Calculated properties

Within MACE-MPA-0 (machine-learned potential), AlCuIrMg (#216) is found to have a polycrystalline shear modulus in the Voigt-Reuss-Hill approximation of 43.45 GPa, an aggregate Young's modulus Y (VRH) of 117.7 GPa, an elastic stiffness c11 of 156.2 GPa, an elastic stiffness c12 of 124.3 GPa, an elastic stiffness c44 of 82.62 GPa and a Poisson's ratio from the Hill-averaged bulk and shear moduli of 0.355.
Within r2SCAN, GaInCuAuSe₄ (#82) is found to have a polycrystalline shear modulus in the Voigt-Reuss-Hill approximation of 15.79 GPa, an aggregate Young's modulus Y (VRH) of 43.75 GPa, an elastic stiffness c11 of 81.60 GPa, an elastic stiffness c12 of 56.71 GPa, an elastic stiffness c13 of 54.50 GPa and an elastic stiffness c33 of 79.88 GPa.
Within PET-MAD-S 1.6 (machine-learned potential), Sc₂YLi₃S₃Te₃ (#157) is found to have a polycrystalline shear modulus in the Voigt-Reuss-Hill approximation of 19.43 GPa, an aggregate Young's modulus Y (VRH) of 50.64 GPa, a highest Γ-point phonon frequency of the simulation cell of 392.9 cm^-1, an alloy formation enthalpy from the P3m1 parent compounds LiYSTe and LiScSTe of 2.360 meV per atom, a Poisson's ratio from the Hill-averaged bulk and shear moduli of 0.303 and a polycrystalline longitudinal sound velocity of 4.257 km/s.
AgGeP₂ (#122) was studied in MACE-MPA-0 (machine-learned potential), where its polycrystalline shear modulus in the Voigt-Reuss-Hill approximation equals 19.95 GPa, its aggregate Young's modulus Y (VRH) equals 53.88 GPa, its elastic stiffness c11 equals 76.97 GPa, its elastic stiffness c12 equals 58.35 GPa, its elastic stiffness c13 equals 49.26 GPa and its elastic stiffness c33 equals 74.66 GPa.
Au5InSb (P4/mmm) was studied in PET-OMat-S (machine-learned potential), where its polycrystalline shear modulus in the Voigt-Reuss-Hill approximation equals 7.21 GPa, its aggregate Young's modulus Y (VRH) equals 21.07 GPa, its elastic stiffness c11 equals 101.4 GPa, its elastic stiffness c12 equals 85.48 GPa, its elastic stiffness c13 equals 75.87 GPa and its elastic stiffness c33 equals 116.7 GPa.
Within PET-OMAD-S (machine-learned potential), Pb₅Si₃ (#8) is found to have a polycrystalline shear modulus in the Voigt-Reuss-Hill approximation of 14.92 GPa, an aggregate Young's modulus Y (VRH) of 39.63 GPa, a Poisson's ratio from the Hill-averaged bulk and shear moduli of 0.328, a polycrystalline longitudinal sound velocity of 2.845 km/s, an isotropic aggregate VS of 1.439 km/s and a Debye temperature derived from elastic moduli of 150.9 K.
Mn3CoB2 (Fmm2) was studied in SevenNet-0 (machine-learned potential), where its polycrystalline shear modulus in the Voigt-Reuss-Hill approximation equals 90.76 GPa, its aggregate Young's modulus Y (VRH) equals 238.6 GPa, its highest Γ-point phonon frequency of the simulation cell equals 558.7 cm^-1, its Poisson's ratio from the Hill-averaged bulk and shear moduli equals 0.315, its polycrystalline longitudinal sound velocity equals 6.630 km/s and its isotropic aggregate VS equals 3.449 km/s.
Al₆Si₅ (#167) was studied in MACE-MPA-0 (machine-learned potential), where its polycrystalline shear modulus in the Voigt-Reuss-Hill approximation equals 20.82 GPa, its aggregate Young's modulus Y (VRH) equals 57.10 GPa, its elastic stiffness c11 equals 96.53 GPa, its elastic stiffness c12 equals 51.26 GPa, its elastic stiffness c13 equals 65.47 GPa and its elastic stiffness c33 equals 119.0 GPa.
Ir₃Rb₂CsSe₆ (#8) was studied in PBEsol, where its polycrystalline shear modulus in the Voigt-Reuss-Hill approximation equals 33.29 GPa, its aggregate Young's modulus Y (VRH) equals 84.80 GPa, its Poisson's ratio from the Hill-averaged bulk and shear moduli equals 0.274, its polycrystalline longitudinal sound velocity equals 3.701 km/s and its isotropic aggregate VS equals 2.066 km/s.
CdLiRbF₆ (#149) was studied in PET-MAD-S 1.6 (machine-learned potential), where its polycrystalline shear modulus in the Voigt-Reuss-Hill approximation equals 11.40 GPa, its aggregate Young's modulus Y (VRH) equals 29.69 GPa, its elastic stiffness c11 equals 41.88 GPa, its elastic stiffness c12 equals 19.95 GPa, its elastic stiffness c13 equals 15.54 GPa and its elastic stiffness c33 equals 39.77 GPa.
ZrNb2C (Cmmm) was studied in PET-OMat-S (machine-learned potential) (remark: doubtful: the cell is unstable against strain in DFT), where its polycrystalline shear modulus in the Voigt-Reuss-Hill approximation equals 48.85 GPa, its aggregate Young's modulus Y (VRH) equals 133.5 GPa, its Poisson's ratio from the Hill-averaged bulk and shear moduli equals 0.366, its polycrystalline longitudinal sound velocity equals 5.648 km/s, its isotropic aggregate VS equals 2.594 km/s and its Debye temperature derived from elastic moduli equals 341.6 K.
Within SevenNet-l3i5+D3(BJ) (machine-learned potential), Sr₂OBr₂ (#72) is found to have a polycrystalline shear modulus in the Voigt-Reuss-Hill approximation of 9.83 GPa, an aggregate Young's modulus Y (VRH) of 26.96 GPa, a highest Γ-point phonon frequency of the simulation cell of 469.8 cm^-1, a Poisson's ratio from the Hill-averaged bulk and shear moduli of 0.371, a polycrystalline longitudinal sound velocity of 3.352 km/s and an isotropic aggregate VS of 1.516 km/s.
BiYAg₂Te₄ (#10) was studied in PBEsol, where its polycrystalline shear modulus in the Voigt-Reuss-Hill approximation equals 19.45 GPa, its aggregate Young's modulus Y (VRH) equals 52.54 GPa, its Poisson's ratio from the Hill-averaged bulk and shear moduli equals 0.350, its polycrystalline longitudinal sound velocity equals 3.333 km/s, its isotropic aggregate VS equals 1.600 km/s and its Debye temperature derived from elastic moduli equals 176.4 K.
Within PET-OMAD-S (machine-learned potential), CuNi2Al3 (P4/mmm) is found to have a polycrystalline shear modulus in the Voigt-Reuss-Hill approximation of 54.67 GPa, an aggregate Young's modulus Y (VRH) of 145.4 GPa, an elastic stiffness c11 of 171.2 GPa, an elastic stiffness c12 of 131.3 GPa, an elastic stiffness c13 of 127.7 GPa and an elastic stiffness c33 of 167.0 GPa.
Within MACE-MPA-0 (machine-learned potential), Sc4O (Pm-3m) is found to have a polycrystalline shear modulus in the Voigt-Reuss-Hill approximation of 44.97 GPa, an aggregate Young's modulus Y (VRH) of 112.3 GPa, an elastic stiffness c11 of 104.5 GPa, an elastic stiffness c12 of 59.42 GPa, an elastic stiffness c44 of 71.17 GPa and a Poisson's ratio from the Hill-averaged bulk and shear moduli of 0.249.
Within MACE-MPA-0 (machine-learned potential), AlRuTi (#189) is found to have a polycrystalline shear modulus in the Voigt-Reuss-Hill approximation of 38.14 GPa, an aggregate Young's modulus Y (VRH) of 105.2 GPa, an elastic stiffness c11 of 199.4 GPa, an elastic stiffness c12 of 159.2 GPa, an elastic stiffness c13 of 92.62 GPa and an elastic stiffness c33 of 215.0 GPa.
Y₃MgCa₂Te₃Se₃ (#8) was studied in MACE-MPA-0 (machine-learned potential), where its polycrystalline shear modulus in the Voigt-Reuss-Hill approximation equals 26.61 GPa, its aggregate Young's modulus Y (VRH) equals 67.72 GPa, its highest Γ-point phonon frequency of the simulation cell equals 179.9 cm^-1, its alloy formation enthalpy from the R3m parent compounds CaYTeSe and MgYTeSe equals 5.571 meV per atom, its Poisson's ratio from the Hill-averaged bulk and shear moduli equals 0.272 and its polycrystalline longitudinal sound velocity equals 4.093 km/s.
GaLaGe (#191) was studied in MACE-MPA-0 (machine-learned potential), where its polycrystalline shear modulus in the Voigt-Reuss-Hill approximation equals 39.45 GPa, its aggregate Young's modulus Y (VRH) equals 98.84 GPa, its elastic stiffness c11 equals 121.3 GPa, its elastic stiffness c12 equals 58.00 GPa, its elastic stiffness c13 equals 35.41 GPa and its elastic stiffness c33 equals 105.3 GPa.
Within MACE-MPA-0 (machine-learned potential), NiCaOS (#36) is found to have a polycrystalline shear modulus in the Voigt-Reuss-Hill approximation of 36.18 GPa, an aggregate Young's modulus Y (VRH) of 90.90 GPa, a highest Γ-point phonon frequency of the simulation cell of 405.1 cm^-1, a Poisson's ratio from the Hill-averaged bulk and shear moduli of 0.256, a polycrystalline longitudinal sound velocity of 5.601 km/s and an isotropic aggregate VS of 3.207 km/s.
Zr₂Hf₃Sc (#189) was studied in MACE-MPA-0 (machine-learned potential), where its polycrystalline shear modulus in the Voigt-Reuss-Hill approximation equals 51.03 GPa, its aggregate Young's modulus Y (VRH) equals 130.7 GPa, its elastic stiffness c11 equals 161.9 GPa, its elastic stiffness c12 equals 62.68 GPa, its elastic stiffness c13 equals 65.11 GPa and its elastic stiffness c33 equals 187.0 GPa.
MnSTe (#216) was studied in HISS, where its polycrystalline shear modulus in the Voigt-Reuss-Hill approximation equals 49.72 GPa, its aggregate Young's modulus Y (VRH) equals 123.4 GPa, its elastic stiffness c11 equals 135.1 GPa, its elastic stiffness c12 equals 51.60 GPa, its elastic stiffness c44 equals 55.87 GPa and its Poisson's ratio from the Hill-averaged bulk and shear moduli equals 0.241.
Within LDA, AlGa₄TlSb₆ (#156) is found to have a polycrystalline shear modulus in the Voigt-Reuss-Hill approximation of 27.85 GPa, an aggregate Young's modulus Y (VRH) of 70.93 GPa, an elastic stiffness c11 of 92.33 GPa, an elastic stiffness c12 of 34.20 GPa, an elastic stiffness c13 of 29.08 GPa and an elastic stiffness c33 of 100.7 GPa.
Within PET-OMAD-S (machine-learned potential), YLa (#123) is found to have a polycrystalline shear modulus in the Voigt-Reuss-Hill approximation of 10.81 GPa, an aggregate Young's modulus Y (VRH) of 28.98 GPa, a highest Γ-point phonon frequency of the simulation cell of 121.8 cm^-1, a Poisson's ratio from the Hill-averaged bulk and shear moduli of 0.341, a polycrystalline longitudinal sound velocity of 2.776 km/s and an isotropic aggregate VS of 1.364 km/s.
Within Stillinger-Weber (force field), Hg₅S₃SeTe (#160) is found to have a polycrystalline shear modulus in the Voigt-Reuss-Hill approximation of 18.99 GPa, an aggregate Young's modulus Y (VRH) of 51.31 GPa, an elastic stiffness c11 of 81.75 GPa, an elastic stiffness c12 of 45.59 GPa, an elastic stiffness c13 of 42.93 GPa and an elastic stiffness c33 of 91.47 GPa.